DFT-r2SCAN predicts that SrMg3Cu (P21/m, #11) has an enthalpy of formation of -0.03 eV atom⁻¹.